BuSH adsorbed on bare α-MoO3(010), adsorbed without dissociation, 0.77/nm² by r2SCAN+rVV10 (remark: the gap nearly closes, so it's sensitive to the cell and method) → net charge of the adsorbed species by Bader partitioning 0.13 e, vacuum level shift upon adsorption -0.51 eV
gas-phase dissociation AgCl(NH3)⁻ (in loosely held pieces) → Ag(NH3)⁻ (as loosely held pieces) + Cl by ωB97M-V//ωB97X-D3(BJ) (remark: not checked against measurements) → 0 K dissociation energy 3.69 eV
clean (0001) facet of Ru, bis(ethylcyclopentadienyl)ruthenium adsorbed on a full inhibitor layer of trimethoxy(propyl)silane (bound by Si(nPr)(OMe)3 → SiC6H15O3* + ½ H2; 1.9 per nm²), slab cell with a surface area of 1.57 nm² by transition-state theory on optB88-vdW//r2SCAN+rVV10 (remark: not checked against measurements; with estimated vibrations) → Arrhenius E_des for intact molecular desorption at 250 °C 0.97 eV, 150 °C rate constant for desorption as the intact molecule, as log10(k/s⁻¹) 6.7, 250 °C rate constant for desorption as the intact molecule, as log10(k/s⁻¹) 8.9, 350 °C rate constant for desorption as the intact molecule, as log10(k/s⁻¹) 10.4
ferroelectric orthorhombic HfO2, Ti-on-Hf substitution, N↑ − N↓ equivalent to 2 μB at q = +2 and 1 μB at q = +1 by DD-r2SCAN (remark: the same atoms are lower as another defect; from an extrapolated curve; such values missed their lab check) → E(q = +2, R_eq of q = +1) − E(q = +2, R_eq of q = +2) 1.29 eV, Huang–Rhys factor for lattice relaxation after the charge-state change +1 → +2, evaluated in charge state +2 41
Mo (space group Im-3m), under uniaxial tension along [221], all other stress components relaxed by DFT-r2SCAN → initial modulus of elasticity 280 GPa
the gas-phase reaction BH3(OMe2) → BH3 + Me2O by PBE0-D3(BJ) (remark: this method missed its lab check) → enthalpy of bond dissociation at 298 K 84.9 kJ/mol, entropy change of the reaction at 298 K and 1 bar 143 J/(mol K)
4H-SiC(000-1) with bilayer steps and an adsorbed H layer, reaction H* + H* → H2(g) (recombinative desorption) at two neighbouring atoms of a step's edge (Si-H and Si-H), lateral cell area of 2.62 nm² by r2SCAN+rVV10 (remark: a structure isn't fully relaxed; its electronic state is in doubt) → ΔZPE of reaction (to separated products) -0.21 eV
thermal ALD of MoSi2 on Si-terminated tetragonal MoSi2(112) from MoF5, then SiH3CH3, doses: 10 Pa for 2 s then 100 Pa for 10 s, with 5 s purges by a mean-field microkinetic model on r2SCAN+rVV10//rev-vdW-DF2 (worse than guessing on published processes) (remark: this model missed its lab check; growth from the precursor alone may be false; saturation is unsure, as dense layers rebuild the surface; a dose's limit may be the assumed depth at some temperatures; near this end, growth that counts as self-limited may still rise with the dose) → ALD window start temperature (temperature scan 50 to 400 °C) 325 °C, maximum deposition temperature within the ALD window, scanned from 50 to 400 °C 350 °C
interstitial hydrogen in amorphous InGaZnO4 quenched at 3 K/ps, per-site values, averaged by DD-PBE0 (remark: a learned potential made the glass; not checked against measurements; some of its traps are shallow in r2SCAN, and may ionise in a larger cell) → energy of a hydroxyl group with two neighbouring trapped electrons, referenced to the hydride (net charge -1) -0.26 eV
a-InZnO (In:Zn = 1:1), O atom (bonded to 3 In and 1 Zn; 3.00 Å from the defect) at an O vacancy holding two H (charge 0; as two H on metals; the missing O was bonded to 3 In and 1 Zn; nearest metals Zn at 1.9 Å, In at 2.1 Å, In at 2.2 Å, In at 2.7 Å and Zn at 3.2 Å) by DFT-r2SCAN (remark: such values missed their lab check; a learned potential made the glass) → C_Q(¹⁷O) -2.78 MHz, quadrupolar asymmetry parameter η_Q 0.51
F-43m 3C-SiC with Ge impurities filling 3.7% of the C sites (N_Ge = 1.8×10²¹ cm⁻³), ordered array of charge-neutral dopants, undoped r2SCAN cell parameters, dopant point group -43m by DFT-r2SCAN (remark: not checked against measurements) → mean bond distance between the germanium atom and its first neighbours 2.138 Å, shift of Ge away from its nominal lattice site 0.00 Å, avg. NN bond length of the replaced host atom (undoped) 1.887 Å
β-Ga2O3 (space group C2/m), Hg on Ga's site, on the Ga site with 6 O neighbours at a mean 2.00 Å, net spin 1 μB at charge 0 and 0 μB at charge -1 by DFT-HSE06 (remark: such barriers missed their lab check, and real ones can be far lower) → classical electron trapping barrier from configuration-coordinate potential energy curves, defect charge 0 before capture 0.54 eV, ΔE_b for e⁻ capture (Marcus), initial charge state 0 0.65 eV
gaseous W(O)H⁺, triplet, cation of: hydridooxotungsten by ωB97X-D3(BJ) → zero-point energy correction 0.246 eV
Cl-terminated Si(001)-(2×1), reaction SiCl2(g) + Cl* → SiCl3* (insertion in a surface bond) at a surface Si atom, lateral cell area of 2.36 nm² by HSE06-D3(BJ)//r2SCAN+rVV10 (remark: not checked against measurements) → adsorption energy prior to reaction, negative for binding -0.37 eV, E(product) − E(separated reactants) -1.75 eV
gas-phase dissociation TaCl5(thf) → TaCl5 + THF, thf: tetrahydrofuran by ωB97M-V//ωB97X-D3(BJ) (remark: not checked against measurements) → D_0 1.16 eV
β-Si3N4(0001) with 6.0 OH and 6.0 NH per nm², reaction O-H* + Ru(tmm)(CO)3 → O-Ru(CO)3(tmm·H)* (Ru(tmm)(CO)3 = tricarbonyl(trimethylenemethane)ruthenium) at a full inhibitor layer of (dimethylamino)trimethylsilane (bound by SiMe3(NMe2) + H* → SiC3H9* + C2H7N; 2.0 per nm²), less one molecule per cell,, 1.50 nm² cell, gas at 10 Pa by transition-state theory on HSE06-D3(BJ)//r2SCAN+rVV10 (remark: not checked against measurements; the product can fall back, so it assumes a further step that takes 1 s; the slab has a lower form; with estimated vibrations) → log10(net TOF / s⁻¹) at 150 °C, without competing reactions -9.9, log10(net TOF / s⁻¹) at 250 °C, without competing reactions -9.8, log10(net TOF / s⁻¹) at 350 °C, without competing reactions -10.5
the reaction CN* → C* + N* on Ni/Si-terminated NiSi(010) (axes b < a < c) by harmonic transition-state theory on r2SCAN+rVV10//rev-vdW-DF2 (remark: the same calculation in rev-vdW-DF2 missed its lab check on barriers) → log10 of the forward rate coefficient in s⁻¹ at 200 °C -7.6, log10 of the forward rate coefficient in s⁻¹ at 300 °C -4.0, log10 of the forward rate coefficient in s⁻¹ at 400 °C -1.5, common logarithm of the rate constant of the back reaction in s⁻¹ per site, at 300 °C and unit coverages -9.1
the reaction Al(CH3CH(CH2)CH3)2I* → Al(CH3CH(CH2)CH3)2* + I* on Al/Sc-terminated Al3Sc(111) by RPBE//rev-vdW-DF2 (remark: an adsorbate has partly split) → activation energy from the adsorbed reactant 0.04 eV
gaseous triisopropoxooxovanadium (VO(OiPr)3), V atom (bonded to 4 O), free molecule by r2SCAN+rVV10 → smallest bonded V–O distance 1.59 Å, longest V–O bond length 1.77 Å
amorphous Al2O3 with 7.2 OH/nm², reaction O-H* + MoO2Cl2 → O-MoO2Cl* + HCl at a full inhibitor layer of methanethiol (bound by MeSH + OH* → CH3S* + H2O; 4.5 per nm²), less one molecule per cell,, slab cell with a surface area of 1.11 nm² by r2SCAN+rVV10 (remark: not checked against measurements; one patch of a glass that a learned potential made; the slab has a lower form) → final-state energy with products adsorbed, relative to reactants at infinite separation -0.85 eV
a-InZnO (In:Zn = 1:3), O atom (bonded to 2 In and 2 Zn; 2.84 Å from the defect) at an O vacancy holding one H (charge +1; as H on metal; the missing O was bonded to 4 Zn; nearest metals Zn at 1.7 Å, Zn at 2.0 Å, Zn at 2.4 Å, Zn at 2.6 Å and Zn at 3.4 Å) by LAK on r2SCAN geometries (remark: such values missed their lab check; a learned potential made the glass; includes a lasting rearrangement of the glass) → C_Q(¹⁷O) -2.67 MHz
ZrSiO4 (space group I4_1/amd), Ti-on-Zr substitution by G₀W₀@r2SCAN + r2SCAN relaxation energies (remark: less sure for a partly filled d or f shell; the host's gap may be too narrow; not converged with the cell's size; not checked against measurements) → trap level E_t − E_v (0/-1) 4.11 eV
Langmuir–Hinshelwood step cyclo[CH(O)CHCHCHCHCH](a) + O(a) → cyclo[CCHCH(O)CHCHCH](a) + OH(a) over Ir(111) by rev-vdW-DF2 (remark: not checked against measurements) → surface reaction energy ΔE, each adsorbate in its own cell 0.80 eV
tetragonal polymorph of HfO2 (P42/nmc) with 6.25% of its cation sites taken by La and 6.25% by Ta, cell and ions relaxed to zero stress, single Hf28La2Ta2O64 SQS cell by r2SCAN+rVV10 (remark: the tetragonal cell is distorted, and is tetragonal only on average) → average dynamical charge of La, Born (transverse) 4.24 e, average dynamical charge of Hf, Born (transverse) 5.24 e, average dynamical charge of Ta, Born (transverse) 6.21 e, average dynamical charge of O, Born (transverse) -2.62 e